First-principles data

optB86b-vdW on r²SCAN geometries run on RuSi (Pm-3m), Cu migration by the vacancy mechanism, on Si's site, paired with a vacancy of Si (remark: not checked against measurements; activation energies built on it missed their lab check) finished: 3D migration barrier = 2.03 eV, maximum saddle-point energy of the dopant-moving jumps, with the lowest dopant–vacancy pair as zero = 2.03 eV
RPBE on r²SCAN geometries run on IrO₂ (P4₂/mnm), Re diffusing interstitially (remark: not checked against measurements) finished: migration energy along [001] = 0.68 eV, 3D migration barrier = 1.38 eV, transition-state solution energy of Re, highest saddle, vs. elemental bulk Re = 4.93 eV, ΔE (true interstitial − most stable form, on a host atom's site) = 0.36 eV, Em for the direct interstitial mechanism, solute never residing on a host site = 0.32 eV